We ran TASK on r2SCAN geometries on bulk SnO2 (P42/mnm) in which V substitutes for 4.17 mol% of the Sn (dopant density 1.1×10²¹ cm⁻³) (neutral dopants on a regular lattice, r2SCAN cell of the dopant-free crystal, SOC off) (remark: not checked against measurements; one dopant per cell can't show mixed charge states) and found that its number of mobile carriers per dopant in the bands of the host is 0.00.

When a Zn atom (bonded to 5 O; to 4 O without the defect; 3.96 Å from the defect) at an O vacancy holding two H (charge +2; as one H on metal and a hydroxyl; the missing O was bonded to 1 In and 3 Zn; nearest metals In at 1.9 Å, Zn at 2.2 Å, Zn at 2.2 Å, Zn at 2.3 Å and In at 3.3 Å) in amorphous In-Zn oxide (In:Zn = 1:3) is calculated with HSE06 on r2SCAN geometries (remark: such values missed their lab check; a learned potential made the glass), the ⁶⁷Zn NMR quadrupolar coupling parameter C_Q is -20.7 MHz.

When a Ga atom (bonded to 4 O; 2.84 Å from the defect) at interstitial H (charge +1; as a hydroxyl; nearest metals Ga at 2.4 Å, In at 2.8 Å, Ga at 2.8 Å, In at 3.0 Å and Ga at 3.1 Å) in a-In-Ga-O (cation ratio In:Ga = 1:2) is calculated with r2SCAN (remark: not checked against measurements; a learned potential made the glass; without the cell's charged background, about 0.2 eV higher per unit of positive charge; with the core hole its sign may differ), the Ga 1s binding energy shift without final-state effects, relative to the Ga average in the defect-free film is -0.02 eV and the initial-state ΔBE(Ga 1s) vs. the same atom without the defect is 0.17 eV.

We ran r2SCAN on an In atom (bonded to 5 O at 2.05 to 2.34 Å) in a-In-Ga-O (cation ratio In:Ga = 2:1) (no defects, quench #3) (remark: such values missed their lab check, which had only other elements; a learned potential made the glass) and found that its ¹¹⁵In C_Q is -260 MHz and its EFG tensor asymmetry is 0.79.

When an O atom (bonded to 2 Ga and 2 Zn; 3.71 Å from the defect) at interstitial H (charge +1; as a hydroxyl; nearest metals Zn at 2.3 Å, Ga at 2.4 Å, Zn at 2.5 Å, Ga at 2.7 Å and Ga at 3.2 Å) in a-Ga-Zn-O (cation ratio Ga:Zn = 2:1) is calculated with LAK on r2SCAN geometries (remark: such values missed their lab check; a learned potential made the glass; includes a lasting rearrangement of the glass), the ¹⁷O quadrupolar coupling constant C_Q is 2.89 MHz.

When N diffusion along the coherent interface of Ir(111) with Ru(0001) (1:1 lattice match, 0° rotation, strains of 0.5% and 0.5% in Ru) is calculated with r2SCAN (remark: this method missed its lab check; an idealized interface), the Q along [-101] (formation + migration) is 1.68 eV, the Q along [1-21] (formation + migration) is 1.68 eV, the activation energy in the easiest direction minus the bulk value is -0.58 eV and the effective boundary activation energy with segregation, Q_gb + E_seg, minus the bulk activation energy (lowest-Q direction) is -1.32 eV.

When a C atom (bonded to 3 H and C; 0.6 Å above the adsorbate-free surface's top heavy atom; one of 2 alike) of intact adsorbed AlEt3 on amorphous HfO2 with 6.7 F per nm² (coverage 0.84 per nm²) is calculated with HSE06 ΔSCF on r2SCAN+rVV10 geometries (remark: its lab check passed, but had no case like this; one small patch, and a learned potential made the glass; the surface is metastable, as it has a lower form), the C 1s binding energy (referenced to the vacuum level of the adsorbate-free surface, calibrated to one measured line) is 289.88 eV.

When the reaction N-SiHCl2* + NH2 → N-SiCl2* + NH3 (hydrogen abstraction by a radical; following N-H* + SiHCl3 → N-SiHCl2* + HCl; the grafted Si is bonded to one NH of the surface) on β-Si3N4(0001) with NH2 at 6.0 × 10¹⁴ cm⁻² and NH at 6.0 × 10¹⁴ cm⁻² (simulation cell of area 1.50 nm²) is calculated with transition-state theory on HSE06-D3(BJ)//r2SCAN+rVV10 with a CCSD(T) cluster correction (remark: not checked against measurements), the lg(r/s⁻¹) per vacant site for reaction from the gas phase at 100 °C and 1 Torr is 1.9, the lg(r/s⁻¹) per vacant site for reaction from the gas phase at 200 °C and 1 Torr is 2.2, the lg(r/s⁻¹) per vacant site for reaction from the gas phase at 300 °C and 1 Torr is 2.4, the lg(r/s⁻¹) per vacant site for reaction from the gas phase at 400 °C and 1 Torr is 2.6, the base-10 logarithm of the forward reaction rate constant (s⁻¹) from the adsorbed complex at 100 °C is 8.3 and the base-10 logarithm of the forward reaction rate constant (s⁻¹) from the adsorbed complex at 200 °C is 8.9.

We ran PBE0-D3(BJ)//ωB97X-D3(BJ) on the polar dissociation of an isolated Cr(CO)4(PF3) molecule to Cr(CO)4⁺ and PF3⁻ by electron impact (remark: not checked against measurements; a ground state's spin is unsure) and found that its 0 K thermochemical threshold energy is 8.73 eV.

We ran ωB97M-V//ωB97X-D3(BJ) on the gas-phase dissociation Zr(SMe)4⁺ → Zr(SMe)3 + SMe⁺ (rearranged) (remark: not checked against measurements) and found that its ΔE_diss(0 K) is 3.37 eV.

When an Y_Hf-P_Si pair in hafnium(IV) silicate (I41/amd, No. 141) (charge -2, atom: Y with 8 O at 2.22 to 2.39 Å, part of the defect) is calculated with r2SCAN ΔSCF (remark: such values missed their lab check, which had only other elements), the Y 3d core-level binding energy shift relative to substitutional Y on the Hf site in charge state -1 is -0.04 eV, the initial-state component of the Y 3d XPS chemical shift, referenced to yttrium substituting for hafnium in the -1 charge state is 0.00 eV and the final-state contribution to the Y 3d core-level shift relative to Y on the Hf site in charge state -1 is -0.04 eV.

When an O atom (bonded to 1 Ga and 2 Zn; 2.85 Å from the defect) at an O vacancy with one H 2.9 Å away (charge -1; as H on metal; the missing O was bonded to 1 Ga and 2 Zn; the metals nearest to the vacant site are Ga at 1.5 Å, Zn at 1.7 Å, Zn at 1.8 Å, Zn at 2.7 Å and Ga at 3.3 Å) in amorphous In-Ga-Zn oxide (In:Ga:Zn = 1:3:6) is calculated with HSE06 on r2SCAN geometries (remark: such values missed their lab check; a learned potential made the glass; metals trap two of the electrons, and in HSE06 such forms are almost never as stable as charge +1), the ¹⁷O quadrupolar coupling constant C_Q is 4.39 MHz.

We ran r2SCAN+rVV10 on Ge(111), H-capped at every top Ge atom, with Br in place of 2.4 H per nm² (cell area 1.25 nm²) and found that its number of cleaved back bonds in the supercell is 0.

We ran DD-r2SCAN on Zn on Si's site next to interstitial O in diamond cubic Si (Fd-3m) (net spin 1 μB at charge -1 and 0 μB at charge -2) (remark: the pair isn't bound at some charges) and found that its total mass-weighted distortion ΔQ (-1/-2) is 4.33 amu^½ Å and its largest atom displacement on changing charge state, -1/-2 is 0.84 Å.

When the band of the rock of CH3 bonded to Si (the highest in wavenumber of 3 such; 3 modes per cell) at the reacting site after the step SiHMe3 → SiMe3* + H* on bare Ir(111) (1.0 nm² cell) is calculated with PBEsol (remark: such values missed their lab check in r2SCAN+rVV10; the product may have lower forms), the harmonic freq. (intensity-weighted avg.) is 782 1/cm.

We ran RPBE//r2SCAN+rVV10 on the reaction H2O → OH* + H* (dissociative adsorption) on clean GaN(10-10) (surface supercell of 0.99 nm²) (remark: not checked against measurements) and found that its reaction energy relative to the separated reactants is -1.54 eV and its best-site reaction energy, separated reactants to product (best of the sites found) is -1.90 eV.

We ran RPBE//rev-vdW-DF2 on H abstraction, Mo((CH3)3CN)2(N(CH3)2)2(ads) → Mo((CH3)3CN)2(CH3NCH2)(N(CH3)2)(ads) + H(ads), on Mo(110) with 14.3 Si atoms/nm² preadsorbed (A = 1.75 nm²) (remark: the clean surface's cell may differ in width) and found that its coverage-induced shift of the transition-state energy from its clean-surface value, both relative to the gas phase is 2.55 eV.

When the band of the Hf-N stretch of N bonded to two C and Hf (mixed with the skeletal bend at N bonded to two C and Hf; rock of CH3 bonded to N; 2 modes per cell) at the reacting site after the step Ge-O-H* + Hf(NMe2)4 → Ge-O-Hf(NMe2)3* + HNMe2 (earlier: GeCl4 binds at O-H and loses Cl as HCl, then H2O replaces the grafted group's Cl with OH, releasing HCl (three times)) on α-cristobalite SiO2(101) with a single-silanol density of 4.9 nm⁻² (simulation cell of 1.6 nm²) is calculated with PBEsol (remark: the product may have lower forms), the mean internuclear distance r of the bonds taking part in the stretch is 2.064 Å.

When dissociation of adsorbed SiH3CH3 into SiH2CH3* and H* on Si-terminated NbSi2(10-12) bearing 7.8 CH3 per nm² (A = 1.53 nm²) is calculated with rev-vdW-DF2 (remark: this method missed its lab check on clean surfaces' barriers; the barrier may be far too high, as the path may not begin at the reactant's lowest pose; the surface itself rearranges; the layer rearranges into a higher form than its reference, and a lower one may exist; may include a further rebuilding of the surface; it binds differently on the clean surface), the coverage-induced shift of the transition-state energy from its clean-surface value, both relative to the gas phase is 0.91 eV.

We ran r2SCAN+rVV10 on the reaction Zr* + 4 F* + N2H4(g) → Zr vacancy + ZrF4(N2H4)(g) at a top Zr atom (originally bonded to 6 F) on beta-ZrF4 (100) (cell area 1.54 nm²) (remark: not checked against measurements) and found that its ΔE_overall per atom removed is 2.34 eV.

We ran one-shot HSE06 on r2SCAN+rVV10 orbitals and geometries on a free-standing (-111) slab of monoclinic (P21/c) Hf0.5Zr0.5O2 with 6 cation layers (Hf/Zr alternating plane by plane, clean surfaces, 1 substitutional Ba at Hf sites with 1 O vacancy in a 44 Å² lateral cell, dopants in the surface cation layer) (remark: not checked against measurements) and found that its Ba incorporation energy per Ba (rock-salt BaO in, monoclinic HfO2 out) is -1.141 eV per Ba.

We ran TASK on V_Si near the Al2O3/Si(001) interface (on the Si side, 8.6 Å from interface 1 (Al2O3 on the top (001) face of Si), site with 4 Si nearest neighbors) (remark: one site in one model; shallow levels aren't counted; a nearby site is lower; a lower state of another sort isn't counted; the defect moves or rebonds away from this site) and found that its charge state of lowest formation energy with E_F at the silicon valence band edge is 0.00 e and its stable charge q with the Fermi energy at the bottom of the Si conduction band is -2 e.

When the Hf_Al defect in theta-aluminium oxide (charge 0, spin 1/2, on the Al site with 6 O at a mean 1.93 Å, about Cs symmetry, nucleus: O with 3 Al at 1.75 to 1.88 Å, 3.43 Å from the atom with the most spin) is calculated with r2SCAN on HSE06 geometries, the ¹⁷O quadrupole coupling constant is 2.80 MHz and the site spin magnetisation (Voronoi-cell integration) is 0.039 electrons.

When the wet-etch step in which aqueous F⁻ with NH4⁺ cleaves the Si-Si bond of SiH2(OH)-SiH3 (cluster model of Si) (1 M pre-complexed etchant, +3 explicit H2O, associative route) is calculated with PBE0-D3(BJ)/SMD//B3LYP-D4 (remark: this method missed its lab check; in ωB97M-V/SMD it lies below a neighboring minimum, so is no barrier from that side), the TS3 free energy referenced to the free reactants (H transfer, 25 °C) is 43.0 kJ/mol.